Computed values

formula, case, functional, remark, dissociation energy at 0 K [eV]
formation of the H⁺ fragment ion from gaseous GeHCl⁺ by neutral loss of GeCl, -, ωB97M-V//ωB97X-D3(BJ), not checked against measurements, 6.86
NH₂⁻ + CH₂ dissociation channel of gas-phase CH₂NH₂⁻, parent molecule: aminomethyl radical, ωB97M-V//ωB97X-D3(BJ), not checked against measurements; the ion is at best metastable, 3.18
gas-phase dissociation TeCl(OMe)⁺ → TeCl⁺ + OCH3, -, ωB97M-V//ωB97X-D3(BJ), not checked against measurements, 2.68
the gas-phase dissociation Nb(O)Me⁺ → NbO⁺ + CH3, -, ωB97M-V//ωB97X-D3(BJ), not checked against measurements, 2.37
the gas-phase dissociation SiH2Cl2⁻ → SiHCl2 + H⁻, -, ωB97M-V//ωB97X-D3(BJ), not checked against measurements, 3.39
the gas-phase dissociation PtF6⁻ → PtF5⁻ + F, -, ωB97M-V//ωB97X-D3(BJ), not checked against measurements; far from the other functionals, 3.08
gas-phase dissociation 4-CF3C6H4NH2⁺ → C7H4F3⁺ (SMILES FC(F)(F)c1cc[c]cc1) + NH2, parent molecule: 4-(trifluoromethyl)aniline, ωB97M-V//ωB97X-D3(BJ), not checked against measurements, 5.09
gas-phase dissociation HfCl3(dmp)⁺ → HfCl2(dmp)⁺ + Cl, dmp: 3-dimethylaminopropyl, ωB97M-V//ωB97X-D3(BJ), not checked against measurements, 2.56
gas-phase dissociation AsPhCl2⁻ → AsCl2⁻ + Ph, -, ωB97M-V//ωB97X-D3(BJ), not checked against measurements; a ground state's spin is unsure, 2.89
dissociation of WHF₂⁻ into WF₂ and H⁻ in the gas phase, -, ωB97M-V//ωB97X-D3(BJ), not checked against measurements; a ground state's spin is unsure, 2.84
the gas-phase dissociation TaCl3(OtBu)⁺ → TaCl2(OtBu)⁺ + Cl, -, ωB97M-V//ωB97X-D3(BJ), not checked against measurements, 4.72
dissociation of SnBr₂I⁻ into SnBr₂ and I⁻ in the gas phase, -, ωB97M-V//ωB97X-D3(BJ), not checked against measurements, 1.84